DFT results

* PtSSe [#12], -1.5% uniaxial strain along [001], other dimensions held: optB88-vdW calculated band gap 0.00 eV
* PdPb2 [#140], at 0.5 GPa: GGA-PBEsol lattice constant a 6.863 Å, lattice constant c 5.805 Å, density 12.65 g/cm³, mean distance to the nearest neighbour 2.936 Å, shortest distance from Pb to its first shell of neighbours 2.952 Å, longest distance from Pb to its first shell of neighbours 3.660 Å [measured: PdPb2 (CuAl2 type, I4/mcm) at ambient pressure: a = 6.849, c = 5.833 Å (X-ray diffraction)]
* RbTaO3 [#221]: DFT-LDA energy relative to the Amm2 structure -0.07 meV/atom
* SbNb2AsO10 [#6], +3.6% biaxial strain in the (001) plane, other dimensions held: PET-OMAD-S (machine-learned potential) energy relative to the unstrained cell 33.75 meV/atom, mean in-plane stress, positive in tension 10.80 GPa
* 3C-SiC [F-43m], +3% biaxial strain in the (111) plane, other dimensions held: GW (G₀W₀@PBE) calculated band gap 2.07 eV [measured: unstrained SiC (3C, F-43m): band gap = 2.36 eV (298 K)]
* TiBiFe2O6 [#146], -0.8% uniaxial strain along [0001]: GGA-PBEsol mean transverse strain 0.207 %
* anatase TiO2 [#141], +2% biaxial strain in the (001) plane, other dimensions held: GGA-PBEsol (remark: doubtful) static dielectric constant 104.8 [measured: unstrained TiO2 (anatase, I41/amd): static permittivity = 31 (298 K, at 1 MHz)]
* Fe5Co4Pt [#123]: GGA-PBEsol formation energy -0.04 eV per atom
* HfS2 [#194]: LDA (VWN) (remark: doubtful: it includes the strain energy of another functional's geometry) energy relative to the octahedral (1T) structure 210.7 meV/atom
* monoclinic InSe, +2.4% biaxial strain in the (001) plane: GW (G₀W₀@PBE) calculated band gap 0.56 eV [measured: unstrained InSe (phase not stated): band gap = 1.25 eV]
* SrCaHfMnO6 [#47]: GGA-PBE net magnetic moment 0.30 μB per atom
* Y2CoGa8 [#123], +1% uniaxial strain along [001]: GGA-PBE lattice constant a 4.235 Å, lattice constant c 11.26 Å, density 6.532 g/cm³, mean distance to the nearest neighbour 2.763 Å, shortest distance from Ga to its first shell of neighbours 2.484 Å, longest distance from Ga to its first shell of neighbours 3.053 Å [measured: unstrained Y2CoGa8 (Ho2CoGa8 type, P4/mmm): a = 4.226, c = 11.04 Å]